1. LN-type ZnSnO₃: PBEsol+D3 calculated smallest direct gap 1.348 eV [measured: band gap 3.4 eV]